Calculated properties

We ran rev-vdW-DF2 on the band of the antisymmetric deformation of CH3 bonded to N (the lower in wavenumber of 2 such; 2 modes per cell) at the reacting site before the step NMe2* → NMe* + CH3* (earlier: NMe2 is adsorbed alone) on clean Mo(110) (supercell cross-section 1.1 nm²) (remark: such values missed their lab check in r2SCAN+rVV10) and found that its mean harmonic wavenumber weighted by IR intensity is 1337 cm^-1.
When a nonpolar o-phase (Pbcn) HfO2 (100) film with 6 layers of metal ions and vacuum on both sides (orientation referred to a 4.9 Å × 5.7 Å × 5.2 Å cell, in-plane strain ε_xx = ε_yy = -1.5%, uncovered faces) is calculated with HSE06 on r2SCAN+rVV10 geometries (remark: not checked against measurements; it may have no barrier to the lower form; only metastable), the surface energy per unit area (mean of both faces, relative to the equally strained crystal) is 2.08 J m⁻², the total energy referenced to the zero-strain bulk monoclinic phase (space group P21/c) is 703.1 meV per cation and the absolute electrostatic potential energy difference between the vacuum regions on either side of the slab is 0.00 eV.
We ran DFT-HSE06 on an O vacancy in amorphous Sn-Zn oxide (Sn:Zn = 1:2) (mean over 5 sites with 2 Sn + 1 Zn around the O site) (remark: a learned potential made the glass; probably too shallow; leaves out levels buried in the valence band; some of its traps are shallow in r2SCAN, and may ionise in a larger cell) and found that its occupied defect Kohn–Sham eigenvalue relative to the CBM, charge 0 is -1.37 eV.
We ran PBEsol on r2SCAN+rVV10 geometries on TiO2 (anatase, 16 f.u.) with Lu on 1 of the Ti sites and 1 H in interstitial positions (most favorable arrangement found, cell and ions relaxed, space group Pm, axes referred to ideal anatase, a ≤ b) (remark: not checked against measurements) and found that its average a-axis dynamical effective charge of titanium is 6.42 e, its mean Born effective charge Z*_bb of Ti is 6.27 e, its Born effective charge along c averaged over all Ti ions is 5.58 e, its average a-axis dynamical effective charge of lutetium is 4.40 e, its mean Born effective charge Z*_bb of Lu is 3.92 e and its Born effective charge along c averaged over all Lu ions is 4.11 e.
We ran rev-vdW-DF2//r2SCAN+rVV10 on the removal of one surface atom as SiS(g) on rearranged form of bare C54-TiSi2(001), after adsorbing 5.1 S per nm² (1.57 nm² cell) (remark: not checked against measurements; a rebuilt layer, which a real surface needn't reach; an upper bound) and found that its energy required for removal at the least strongly held site found, any ligands being taken from the surface is 4.37 eV.
When a pair made of substitutional vanadium on the Si site and a vacant Si site in 4H-silicon carbide (hk configuration on Si sites, total magnetic moment 1 μ_B for q = -2 and 0 μ_B for q = -3) is calculated with DFT-r2SCAN (remark: the spin is unsure; may be a broken-symmetry spin state; such values missed their lab check), the PL FWHM (0 K, hole capture, initial charge -3) is 0.34 eV.
We ran r2SCAN ΔSCF on r2SCAN+rVV10 geometries on a Hf atom (in C8H21HfN2S; bonded to 2 N and S, and to 2 O of the surface) of the adsorbed product of the step O-Hf(NEt2)3* + H2S → O-Hf(NEt2)2(SH)* + HNEt2 (earlier: Hf(NEt2)4 binds at O-H and loses NEt2 as HNEt2) on α-cristobalite SiO2(101) with 4.9 single silanols per nm² (coverage 0.61 per nm²) (remark: its lab check passed, but had no case like this; its calibration, in a metal, may not carry over; the product may have lower forms; less sure for a transition metal in a compound) and found that its Hf 4f7/2 binding energy (referenced to the vacuum level of the adsorbate-free surface, calibrated to one measured line) is 20.98 eV.
When (001)-oriented tetragonal P4mm BaTiO3 sandwiched between SrO-terminated SrRuO3(001) (bottom) and Ir(001) (top), with the electrodes shorted (thickness 17 cation planes, TiO2 ending, SrRuO3 (cubic perovskite) and Ir (fcc) strained to fit the film, abrupt monodomain, downward polarization reached by spontaneous reversal of an initially upward one) is calculated with RPBE on r2SCAN+rVV10 geometries (remark: the same calculation in HSE06 missed its lab check; sensitive to spin; a band edge is near the Fermi level in r2SCAN+rVV10, so carriers may spill into the film), the Schottky barrier for electrons Φ_Bn (P away from the contact) is 0.35 eV, the n-type Schottky barrier with polarisation pointing towards the interface is 0.06 eV, the depth of the valence-band maximum below the electrode Fermi level (P away from the interface) is 1.56 eV and the φ_Bp at the interface where P points from the film into the electrode is 1.84 eV.